Calculated properties

DFT (r2SCAN) gives the Σ53 (6-41)[11-2] symmetric tilt grain boundary in fcc Ir a shortest Ir-Ir distance of 2.49 Å.